First-principles data

## reaction Ru(C2H5)Cp(CO)2* → Ru(CH3CH)Cp(CO)2* + H* on Ru(10-15) precovered with 8.9 O per nm², 1.69 nm² surface supercell
harmonic transition-state theory on rev-vdW-DF2 results
remark: this method missed its lab check on clean surfaces' barriers; the layer has a lower arrangement that the search missed; the layer rearranges into a higher form than its reference, and a lower one may exist; the search may have missed a lower arrangement of the layer; any barrier to entering the layer is left out; may be too fast, as any rise to the separated fragments isn't counted
log10 of the reactive sticking coefficient at 300 °C, neglecting site blocking by the layer: 0.0

## the reaction Ni(tmeda)Cl2* → Ni(tmeda)Cl* + Cl* on Al/Ni-terminated NiAl(110) precovered with 5.5 C2H5 per nm², 1.64 nm² cell, tmeda: tetramethylethylenediamine
harmonic transition-state theory on rev-vdW-DF2 results
remark: this method missed its lab check on clean surfaces' barriers; the layer has a lower arrangement that the search missed; the saddle has no imaginary mode on a rigid slab; the layer rearranges into a higher form than its reference, and a lower one may exist; the search may have missed a lower arrangement of the layer; any barrier to entering the layer is left out; may be too fast, as any rise to the separated fragments isn't counted
log10 of the reactive sticking coefficient at 300 °C, neglecting site blocking by the layer: -0.4

## reaction Mo((CH3)3CN)2(N(CH3)2)2* → Mo((CH3)3CN)2(N(CH3)2)* + N(CH3)2* on Mo(321) precovered with 1.8 (CH3)3CN per nm², 1.67 nm² surface supercell
harmonic transition-state theory on optB88-vdW//rev-vdW-DF2 results
remark: the same calculation in rev-vdW-DF2 missed its lab check on clean surfaces' barriers; may be too fast, as any rise to the separated fragments isn't counted
log10 of the reactive sticking coefficient at 300 °C, neglecting site blocking by the layer: 0.0

## reaction Rh(acac)(cod)* → Rh(cyclo[CH2CH2CHCHCH2CHCHCH])(acac)* + H* on Rh(111) precovered with 11.4 Al per nm², 1.57 nm² cell, acac: acetylacetonate, cod: 1,5-cyclooctadiene
harmonic transition-state theory on RPBE//rev-vdW-DF2 results
remark: the layer has a lower arrangement that the search missed; the search may have missed a lower arrangement of the layer; may be too fast, as any rise to the separated fragments isn't counted
common logarithm of the reaction probability per molecule striking the surface from the gas at 300 °C: -2.9

## WSi2(112) surface reaction W(CH3)6* → W(CH2)(CH3)5* + H* (tetragonal structure, Si-terminated slab, 7.2 at./nm² of preadsorbed H), 1.24 nm² surface supercell
harmonic transition-state theory on rev-vdW-DF2 results
remark: this method missed its lab check on clean surfaces' barriers; any barrier to entering the layer is left out; only an estimate, as no saddle converged; may be too fast, as any rise to the separated fragments isn't counted
log10 of the reactive sticking coefficient at 300 °C, neglecting site blocking by the layer: -6.1

## Al(CH3)Cl2* → Al(CH3)Cl* + Cl* on Co(0001)
harmonic transition-state theory on RPBE//rev-vdW-DF2 results
remark: further bonds break past the saddle
common logarithm of the reaction probability per molecule striking the surface from the gas at 300 °C: -0.7

## the reaction CoCp(CO)2* → CoCp(CO)* + CO* on Co/Si-terminated CoSi(100) precovered with 2.6 N(CH3)2 per nm², 1.56 nm² cell
harmonic transition-state theory on r2SCAN+rVV10//rev-vdW-DF2 results
remark: the same calculation in rev-vdW-DF2 missed its lab check on clean surfaces' barriers; no saddle, as the path falls straight to the products; the slab's lower magnetic state isn't used; may be too fast, as any rise to the separated fragments isn't counted
log10 of the reactive sticking coefficient at 300 °C, neglecting site blocking by the layer: 0.0

## the reaction Pt(CH3)3(Cp)* → Pt(CH3)3* + (Cp)* on Si-terminated PtSi(011) (axes b < a < c) precovered with 2.5 H per nm², 1.58 nm² cell
harmonic transition-state theory on rev-vdW-DF2 results
remark: this method missed its lab check on clean surfaces' barriers; the path may rise further; any barrier to entering the layer is left out; only an estimate, as no saddle converged; may be too fast, as any rise to the separated fragments isn't counted
log10 of the reactive sticking coefficient at 300 °C, neglecting site blocking by the layer: -1.1

## the reaction Si2Cl6* → 2 SiCl3* on Si-terminated tetragonal MoSi2(112) precovered with 16.9 Si per nm², 1.24 nm² cell
harmonic transition-state theory on rev-vdW-DF2 results
remark: this method missed its lab check on clean surfaces' barriers; the layer has a lower arrangement that the search missed; the surface itself rearranges; counts from the reactant's rearranged layer; a lower path, on which other bonds change too, may exist; DFT didn't follow the whole path; may be too fast, as any rise to the separated fragments isn't counted
common logarithm of the reaction probability per molecule striking the surface from the gas at 300 °C: -5.2

## surface reaction Ti(CH3)Cl3* → TiCl3* + CH3* over Si-terminated C54-phase TiSi2(111) pre-covered by 8.8 Si atoms per square nanometre, 1.36 nm² surface supercell
harmonic transition-state theory on RPBE//rev-vdW-DF2 results
remark: may be too fast, as any rise to the separated fragments isn't counted
common logarithm of the reaction probability per molecule striking the surface from the gas at 300 °C: -13.0

## reaction Sc(Me-amd)3* → Sc(CH3NC(CH3)NCH2)(Me-amd)2* + H* on Al/Sc-terminated Al3Sc(111) precovered with 6.9 H per nm², 2.03 nm² cell, Me-amd: N,N'-dimethylacetamidinate
harmonic transition-state theory on RPBE//rev-vdW-DF2 results
remark: the layer rearranges into a higher form than its reference, and a lower one may exist; the search may have missed a lower arrangement of the layer; may be too fast, as any rise to the separated fragments isn't counted
log10 of the reactive sticking coefficient at 300 °C, neglecting site blocking by the layer: -30.0

## the reaction Al(N(CH3)2)3* → Al(N(CH3)2)2* + N(CH3)2* on Al-terminated θ-CuAl2(001) precovered with 21.9 Cu per nm², 1.83 nm² cell
harmonic transition-state theory on optB88-vdW//rev-vdW-DF2 results
remark: the same calculation in rev-vdW-DF2 missed its lab check on clean surfaces' barriers; the layer has a lower arrangement that the search missed; the surface itself rearranges; the layer rearranges into a lower form than its reference; the layer is metastable; may be too fast, as any rise to the separated fragments isn't counted
common logarithm of the reaction probability per molecule striking the surface from the gas at 300 °C: 0.0

## SiH3N(CH3)2* dissociation into SiH2N(CH3)2* and H* on Si-terminated NbSi2(10-12) with 5.2 preadsorbed I atoms per nm², 1.53 nm² surface supercell
harmonic transition-state theory on optB88-vdW//rev-vdW-DF2 results
remark: the same calculation in rev-vdW-DF2 missed its lab check on clean surfaces' barriers; the surface itself rearranges; the layer rearranges into a higher form than its reference, and a lower one may exist; any barrier to entering the layer is left out; no saddle, as the path falls straight to the products; may be too fast, as any rise to the separated fragments isn't counted
log10 of the reactive sticking coefficient at 300 °C, neglecting site blocking by the layer: -1.1

## reaction RhCl(CO)2* → RhCl(CO)* + CO* on Si-terminated MnP-type RhSi(011) (axes b < a < c) precovered with 7.6 Cl per nm², 1.58 nm² surface supercell
harmonic transition-state theory on r2SCAN+rVV10//rev-vdW-DF2 results
remark: the same calculation in rev-vdW-DF2 missed its lab check on clean surfaces' barriers; the layer rearranges into a higher form than its reference, and a lower one may exist; any barrier to entering the layer is left out; may be too fast, as any rise to the separated fragments isn't counted
log10 of the reactive sticking coefficient at 300 °C, neglecting site blocking by the layer: 0.0

## reaction HCl* → Cl* + H* on Si-terminated IrSi(011) (axes b < a < c) precovered with 5.1 OH per nm², 1.57 nm² surface supercell
harmonic transition-state theory on RPBE//rev-vdW-DF2 results
remark: any barrier to entering the layer is left out
log10 of the reactive sticking coefficient at 300 °C, neglecting site blocking by the layer: -5.0

## elementary step HCHO* → CH2* + O* on Ir(111) precovered with 1.9 cyclopentadienyl groups per nm², 1.61 nm² surface supercell
harmonic transition-state theory on rev-vdW-DF2 results
remark: this method missed its lab check on clean surfaces' barriers; the layer has a lower arrangement that the search missed; any barrier to entering the layer is left out
log10 of the reactive sticking coefficient at 300 °C, neglecting site blocking by the layer: -4.4